monoclinic Au₂SbF₈ (C2/m, No. 12), sheet, 1-layer slab by r2SCAN+D3(BJ) → N(E) within ~0.2 eV of EF 0.053 states/eV per atom
monoclinic Sn₃IrCa₃(110) slab (C2/m, No. 12), d_slab = 8.4 Å by vdW-DF2 → N(E) within ~0.2 eV of EF 0.458 states/eV per atom
cubic InCo₂Ta (Fm3̄m, No. 225) by DFT (PBEsol) → N(E) within ~0.2 eV of EF 0.446 states/eV per atom, mean Fermi speed 2.813 10⁵ m/s, DOS spin polarization near EF 8.57 %, maximum spin magnetic moment on a single atom 0.997 μ_B
hexagonal SnPdAg₂(112̄0) slab (P6̄m2, No. 187), d_slab = 7.5 Å by r2SCAN meta-GGA (remark: doubtful) → N(E) within ~0.2 eV of EF 0.447 states/eV per atom
tetragonal ScCaSe₂(110) slab (P4/mmm, No. 123), d_slab = 14.0 Å by r2SCAN+rVV10 → N(E) within ~0.2 eV of EF 0.445 states/eV per atom
orthorhombic CoBaSi₂(100) slab (Pmmn, No. 59), d_slab = 3.9 Å by DFT (PBEsol) → N(E) within ~0.2 eV of EF 0.814 states/eV per atom
Y2ZrRh3 (P-3m1) by MS-B86bl → N(E) within ~0.2 eV of EF 0.633 states/eV per atom
rhombohedral InCu₂Ag₂(101̄1) slab (R3̄m, No. 166), d_slab = 10.0 Å by HSE12s → N(E) within ~0.2 eV of EF 0.246 states/eV per atom
tetragonal AuPt₂(110) slab (I4/mmm, No. 139), d_slab = 7.9 Å by HSE06 hybrid DFT → N(E) within ~0.2 eV of EF 0.662 states/eV per atom
CaMg5Ga2 (Immm) by r2SCAN+SOC → N(E) within ~0.2 eV of EF 0.342 states/eV per atom
tetragonal Al₂InZn₂(100) slab (I4/mmm, No. 139), d_slab = 9.9 Å by r2SCAN+SOC (remark: doubtful) → N(E) within ~0.2 eV of EF 0.371 states/eV per atom
tetragonal Sn₄Co(001) slab (I4₁/acd, No. 142), d_slab = 17.3 Å by DFT (PBEsol) (remark: doubtful) → N(E) within ~0.2 eV of EF 0.457 states/eV per atom
trigonal Y₃Sb₂Se(112̄0) slab (P3̄m1, No. 164), d_slab = 6.4 Å by N12 → N(E) within ~0.2 eV of EF 0.548 states/eV per atom
trigonal ZrHfSbAs(112̄0) slab (P3̄m1, No. 164), d_slab = 9.7 Å by HSE06 hybrid DFT → N(E) within ~0.2 eV of EF 0.323 states/eV per atom
hexagonal Bi₂AuMg₆ (P6̄2m, No. 189) by HSE06 hybrid DFT → N(E) within ~0.2 eV of EF 0.151 states/eV per atom
cubic GaNiFeMn(110) slab (F4̄3m, No. 216), d_slab = 8.0 Å by HISS → N(E) within ~0.2 eV of EF 0.129 states/eV per atom, DOS spin polarization near EF 90.76 %, maximum spin magnetic moment on a single atom 4.140 μ_B
Y2Al3Si2 (C2/m) by mBEEF → N(E) within ~0.2 eV of EF 0.271 states/eV per atom
tetragonal AgNiSc₂(110) slab (P4/mmm, No. 123), d_slab = 4.5 Å by r2SCAN+rVV10 → N(E) within ~0.2 eV of EF 0.942 states/eV per atom
tetragonal Y₂MgCa (P4/mmm, No. 123) by HSE12s → N(E) within ~0.2 eV of EF 0.769 states/eV per atom, mean Fermi speed 2.453 10⁵ m/s
hexagonal RhZrAs (P6̄2m, No. 189) by HSEsol → N(E) within ~0.2 eV of EF 0.287 states/eV per atom
MnAlSi (P4/nmm) by r2SCAN meta-GGA → N(E) within ~0.2 eV of EF 0.381 states/eV per atom, DOS spin polarization near EF -9.05 %, maximum spin magnetic moment on a single atom 1.982 μ_B
tetragonal BiCuCa(100) slab (P4/nmm, No. 129), d_slab = 11.3 Å by vdW-DF-cx → N(E) within ~0.2 eV of EF 0.184 states/eV per atom
tetragonal InCuAuPt (I4̄m2, No. 119) by TASK → N(E) within ~0.2 eV of EF 0.300 states/eV per atom, mean Fermi speed 9.844 10⁵ m/s
monoclinic Sn₂Au₂PdSb₂ (C2/m, No. 12) by DFT (PBEsol) → N(E) within ~0.2 eV of EF 0.424 states/eV per atom, shear modulus (VRH average) 28.79 GPa, E_Hill 78.06 GPa, Hill-averaged Poisson ratio 0.355, speed of sound (longitudinal, polycrystalline) 3.543 km s⁻¹, polycrystalline shear wave velocity 1.678 km s⁻¹